{"compound": "K2NaBi", "space_group": "P6_3/mmc", "system": "(0001) biaxial strain, ε = -1%", "method": "PBEsol", "lowest optical phonon at the zone centre (negative if imaginary) [cm⁻¹]": 32.19}
{"compound": "ordered Cd0.4Hg0.6S", "space_group": "R3m", "method": "r²SCAN", "lowest optical phonon at the zone centre (negative if imaginary) [cm⁻¹]": 18.83, "mean lattice thermal conductivity at 300 K [W/(m K)]": 1.191, "lattice thermal conductivity across the c axis at 300 K [W/(m K)]": 1.384, "mean lattice thermal conductivity at 300 K with a single isotope of each element [W/(m K)]": 1.201}
{"compound": "B5N2P2As", "space_group": "I-4m2", "method": "MACE-MPA-0 (machine-learned potential)", "lowest optical phonon at the zone centre (negative if imaginary) [cm⁻¹]": 149.5}
{"compound": "WO2 (tungsten(IV) oxide)", "space_group": "Fm-3m", "system": "under biaxial strain of +1% in the (001) plane, other dimensions fixed", "method": "PET-MAD-S 1.6 (machine-learned potential)", "lowest optical phonon at the zone centre (negative if imaginary) [cm⁻¹]": 390.6}
{"compound": "Pb2Sb2O7 (lead pyroantimonate)", "space_group": "C2/m", "method": "r²SCAN", "lowest optical phonon at the zone centre (negative if imaginary) [cm⁻¹]": 51.39, "mean electronic relative permittivity": 4.354, "long-wavelength refractive index (mean over directions)": 2.087}
{"compound": "Ag2In", "space_group": "Cm", "method": "PET-OMat-S (machine-learned potential)", "lowest optical phonon at the zone centre (negative if imaginary) [cm⁻¹]": 52.50}
{"compound": "TiNbMoCu", "space_group": "F-43m", "system": "(001) biaxial strain, ε = +1%", "method": "PET-MAD-S 1.6 (machine-learned potential)", "lowest optical phonon at the zone centre (negative if imaginary) [cm⁻¹]": 165.5}
{"compound": "Mo3W3Pt2", "space_group": "R32", "method": "HSE06", "lowest optical phonon at the zone centre (negative if imaginary) [cm⁻¹]": 87.57}
{"compound": "In2AlP2As", "space_group": "I-4m2", "method": "GFN1-xTB (tight binding)", "lowest optical phonon at the zone centre (negative if imaginary) [cm⁻¹]": 32.15}
{"compound": "chalcopyrite zinc germanium diphosphide", "system": "(110) biaxial strain, ε = -1%", "method": "HSEsol+SOC", "lowest optical phonon at the zone centre (negative if imaginary) [cm⁻¹]": 98.22}
{"compound": "ordered AlP0.4As0.6", "space_group": "I-4m2", "system": "3 GPa", "method": "PBEsol", "lowest optical phonon at the zone centre (negative if imaginary) [cm⁻¹]": 72.30, "mean electronic relative permittivity": 8.890, "long-wavelength refractive index (mean over directions)": 2.982}
{"compound": "BiTaO4 (bismuth orthotantalate)", "space_group": "I4_1/a", "method": "r²SCAN", "lowest optical phonon at the zone centre (negative if imaginary) [cm⁻¹]": 59.86}
{"compound": "Mg2Pb2SnS5", "space_group": "R3m", "system": "at 4 GPa", "method": "PET-MAD-S 1.6 (machine-learned potential)", "lowest optical phonon at the zone centre (negative if imaginary) [cm⁻¹]": 40.67}
{"compound": "ThTeF2", "space_group": "Pmmn", "system": "-2.4% axial strain along [001] at fixed cross-section", "method": "HSE06", "lowest optical phonon at the zone centre (negative if imaginary) [cm⁻¹]": 66.16}
{"compound": "AgAuSn2", "space_group": "P4/mmm", "system": "at the lattice parameters of AgInSn2", "method": "HSE06", "lowest optical phonon at the zone centre (negative if imaginary) [cm⁻¹]": -27.51}
{"compound": "MgHgS2", "space_group": "Pmn21", "method": "LDA", "lowest optical phonon at the zone centre (negative if imaginary) [cm⁻¹]": 26.50, "mean electronic relative permittivity": 7.413, "long-wavelength refractive index (mean over directions)": 2.723}
{"compound": "Cu2O (red copper oxide)", "space_group": "Pn-3m", "method": "r²SCAN", "lowest optical phonon at the zone centre (negative if imaginary) [cm⁻¹]": 72.14}
{"compound": "MoSi2-type Zr2Pd", "system": "+1.5% shear deformation between [110] and [001]", "method": "PET-MAD-S 1.6 (machine-learned potential)", "lowest optical phonon at the zone centre (negative if imaginary) [cm⁻¹]": 106.9}
{"compound": "1T-PtS2", "space_group": "P-3m1", "system": "+3% biaxial strain in the (10-10) plane, other dimensions held", "method": "r²SCAN+D3(BJ)", "lowest optical phonon at the zone centre (negative if imaginary) [cm⁻¹]": 291.3}
{"compound": "Nb4Mo3Pt", "space_group": "Pmmm", "system": "(001) biaxial strain, ε = +3%", "method": "r²SCAN", "lowest optical phonon at the zone centre (negative if imaginary) [cm⁻¹]": 71.87}
{"compound": "Zr4AgCu", "space_group": "Cmmm", "method": "PBEsol", "lowest optical phonon at the zone centre (negative if imaginary) [cm⁻¹]": 73.17, "electron-phonon coupling constant λ": 0.432, "electrons' mean free path at 300 K [nm]": 5.470}
{"compound": "CuNbGe", "space_group": "I4/mmm", "method": "PET-OMat-S (machine-learned potential)", "lowest optical phonon at the zone centre (negative if imaginary) [cm⁻¹]": 109.0}
{"compound": "InSiP", "space_group": "R3m", "method": "r²SCAN", "lowest optical phonon at the zone centre (negative if imaginary) [cm⁻¹]": 50.71, "mean lattice thermal conductivity at 300 K [W/(m K)]": 38.30, "lattice thermal conductivity across the c axis at 300 K [W/(m K)]": 42.20, "lattice thermal conductivity along the c axis at 300 K [W/(m K)]": 30.50, "mean lattice thermal conductivity at 300 K with a single isotope of each element [W/(m K)]": 38.85}
{"compound": "Cs2AgPbF6", "space_group": "Fm-3m", "method": "PBEsol", "lowest optical phonon at the zone centre (negative if imaginary) [cm⁻¹]": 49.89}
{"compound": "TiTeSe2S2", "space_group": "P-1", "method": "rVV10", "lowest optical phonon at the zone centre (negative if imaginary) [cm⁻¹]": -83.68}
{"compound": "beta-plumbous oxide", "system": "(100) biaxial strain, ε = +0.5%", "method": "rVV10", "lowest optical phonon at the zone centre (negative if imaginary) [cm⁻¹]": 50.87}
{"compound": "NiAs-type baria", "space_group": "P6_3/mmc", "system": "(11-20) biaxial strain, ε = -1%", "method": "HSE06", "lowest optical phonon at the zone centre (negative if imaginary) [cm⁻¹]": 79.39}
{"compound": "PtRhSi", "space_group": "F-43m", "method": "PBEsol", "lowest optical phonon at the zone centre (negative if imaginary) [cm⁻¹]": 212.6, "electron-phonon coupling constant λ": 0.160, "electrons' mean free path at 300 K [nm]": 29.48}
{"compound": "MgLiCuSnS4", "space_group": "I-4", "system": "under biaxial strain of +3% in the (001) plane, other dimensions fixed", "method": "HSE06", "lowest optical phonon at the zone centre (negative if imaginary) [cm⁻¹]": 82.58}
{"compound": "Ba2GdSbO6", "space_group": "Fm-3m", "method": "r²SCAN", "lowest optical phonon at the zone centre (negative if imaginary) [cm⁻¹]": -59.63}
{"compound": "Lu2TiO5", "space_group": "C2/c", "method": "HSE06", "lowest optical phonon at the zone centre (negative if imaginary) [cm⁻¹]": -137.6}
{"compound": "Ni5Au", "space_group": "P4/mmm", "method": "EAM (force field)", "lowest optical phonon at the zone centre (negative if imaginary) [cm⁻¹]": 68.12}